When the band of the antisymmetric N-H stretch of weakly hydrogen-bonded NH2 bonded to Si (one mode per cell) at the reacting site after the step N-H* + Hf(NMe2)4 → N-Hf(NMe2)3* + HNMe2 on amorphous Si3N4 with 4.3 NH2 and 4.3 NH per nm² (1.2 nm² cell) is calculated with rev-vdW-DF2 (remark: one small patch, and a learned potential made the glass; the product may have lower forms), the average interatomic distance in the bonds that stretch is 1.023 Å.

When the band of the Ga-O stretch of OH bonded to Ga (the higher in wavenumber of 2 such; one mode per cell) at the reacting site before the step O-ZrCl3* + H2O → O-ZrCl2(OH)* + HCl (earlier: ZrCl4 binds at O-H and loses Cl as HCl) on a-InGaZnO4 with 6.9 surface OH sites per nm² (cell area 1.2 nm²) is calculated with r2SCAN+rVV10 (remark: one small patch, and a learned potential made the glass; other bonds also changed, which the equation doesn't show), the average interatomic distance in the bonds that stretch is 1.793 Å and the Cartesian spring constant between the bonded atoms along the internuclear axis is 19.2 eV/Å².

We ran DFT (PBEsol) on the band of the Si-H stretch of SiH bonded to three Si (one mode per cell) at the reacting site after the step Ge2H6(g) → Ge2H5* + H* (at the two atoms of one dimer (bare Si and bare Si)) on Si (001) (2×1 phase, H-capped elsewhere) (cell area 2.4 nm²) (remark: the product may have lower forms) and found that its average interatomic distance in the bonds that stretch is 1.507 Å.

When the band of the Hf-Cl stretch of Cl bonded to Hf (one mode per cell) at the reacting site after the step N-H* + HfCl4 → N-HfCl3* + HCl on saturated GaN(10-10) with one Ga–NH2 bond per topmost Ga and one N–H bond per topmost N (cell area 1.0 nm²) is calculated with rev-vdW-DF2 (remark: the product may have lower forms), the average interatomic distance in the bonds that stretch is 2.353 Å.

We ran DFT (PBEsol) on the band of the Si-O stretch of O bonded to Mg and Si (the higher in wavenumber of 2 such; one mode per cell) at the reacting site before the step Mg-O-H* + Hf(NMe2)4 → Mg-O-Hf(NMe2)3* + HNMe2 (earlier: MgCp2 binds at O-H and loses Cp as CpH, then H2O replaces the grafted group's Cp with OH, releasing CpH) on hydroxylated α-cristobalite SiO2(101) (single silanols, 4.9 OH/nm²) (cell area 1.6 nm²) (remark: other bonds also changed, which the equation doesn't show) and found that its average interatomic distance in the bonds that stretch is 1.582 Å.

When the band of the Al-C stretch of CH3 bonded to Al and Hf (mixed with the Al-O stretch of OH bonded to Al and Hf; one mode per cell) at the reacting site after the step O-H* + AlMe3 → O-AlMe2* + CH4 on hydroxylated monoclinic HfO2(-111), with 2.3 terminal OH and 2.3 bridging OH per nm² (1.3 nm² cell) is calculated with r2SCAN+rVV10 (remark: the product may have lower forms), the average interatomic distance in the bonds that stretch is 2.016 Å, the Cartesian spring constant between the bonded atoms along the internuclear axis is 8.9 eV/Å² and the participation of the named motion in the band is 42 %.

We ran DFT (PBEsol) on the band of the C-C stretch of CH bonded to two C and Ru (the lower in wavenumber of 2 such; 2 modes per cell) at the reacting site after the step RuCp2 → C10H9Ru* + H* (RuCp2 dissociates at a C-H bond of a ring) on Ir(111) covered by a quarter monolayer of fcc-hollow O in a (2×2) structure (cell area 1.0 nm²) (remark: the product may have lower forms) and found that its average interatomic distance in the bonds that stretch is 1.433 Å.

When the band of the O-H stretch of OH bonded to two Al (3 modes per cell) at the reacting site after the step O-H* + HfI4 → O-HfI3* + HI on hydroxylated (0001) surface of α-Al2O3 at a bridging OH coverage of 15.3 nm⁻² (cell area 1.4 nm²) is calculated with rev-vdW-DF2 (remark: the product may have lower forms), the average interatomic distance in the bonds that stretch is 0.973 Å.

When the band of the O-H stretch of OH bonded to three Mo (one mode per cell) at the reacting site before the step OH* → O* + H* (earlier: OH is adsorbed alone) on Mo(110) with no preadsorbed species (cell area 1.1 nm²) is calculated with r2SCAN+rVV10, the average interatomic distance in the bonds that stretch is 0.964 Å and the Cartesian spring constant between the bonded atoms along the internuclear axis is 48.6 eV/Å².

We ran r2SCAN+rVV10 on the band of the Ti-N stretch of N bonded to two C and Ti (one mode per cell) at the reacting site after the step Ti(NMe2)4 → Ti(NMe2)3* + NMe2* on bare Ru(0001) (1.0 nm² cell) (remark: the product may have lower forms) and found that its average interatomic distance in the bonds that stretch is 1.923 Å, its Cartesian spring constant between the bonded atoms along the internuclear axis is 15.2 eV/Å² and its participation of the named motion in the band is 46 %.

We ran rev-vdW-DF2 on the band of the N-H stretch of weakly hydrogen-bonded NH bonded to Al and Hf (one mode per cell) at the reacting site after the step N-H* + Hf(NEtMe)4 → N-Hf(NEtMe)3* + HNEtMe on saturated AlN(10-10) with one Al–NH2 bond per topmost Al and one N–H bond per topmost N (cell area 0.9 nm²) (remark: the product may have lower forms) and found that its average interatomic distance in the bonds that stretch is 1.034 Å.

We ran DFT (PBEsol) on the band of the Rh-O stretch of O bonded to Mo and Rh (2 modes per cell) at the reacting site after the step MoO2Cl2 → MoO2Cl* + Cl* on bare Rh(111) (1.0 nm² cell) (remark: the product may have lower forms) and found that its average interatomic distance in the bonds that stretch is 2.079 Å.

When the band of the C-C stretch of CH3 bonded to C (mixed with the rock of CH3 bonded to C; the 3rd highest in wavenumber of 3 such; one mode per cell) at the reacting site after the step O-H* + Hf(NEtMe)4 → O-Hf(NEtMe)3* + HNEtMe on Ge(100)-(2×1) with coadsorbed OH and H (one pair per dimer, all OH along one edge of the dimer row) (cell area 1.3 nm²) is calculated with r2SCAN+rVV10 (remark: the product may have lower forms), the average interatomic distance in the bonds that stretch is 1.519 Å, the Cartesian spring constant between the bonded atoms along the internuclear axis is 18.8 eV/Å² and the participation of the named motion in the band is 20 %.

We ran r2SCAN+rVV10 on the band of the antisymmetric La-O stretch of O bonded to three La (one mode per cell) on fluorinated hexagonal La2O3(0001), with 15.0 F per nm² (cell area 1.2 nm²) (remark: one of several forms of this termination) and found that its average interatomic distance in the bonds that stretch is 2.340 Å, its Cartesian spring constant between the bonded atoms along the internuclear axis is 3.9 eV/Å² and its participation of the named motion in the band is 69 %.

When the band of the Ga-H stretch of GaH bonded to three N (2 modes per cell) at the reacting site before the step H* + H* → H2(g) (at two neighbouring top atoms (Ga-H and Ga-H); with H on three top atoms in four) on H-covered Al0.25Ga0.75N(0001) (1.0 nm² cell) is calculated with rev-vdW-DF2, the average interatomic distance in the bonds that stretch is 1.556 Å.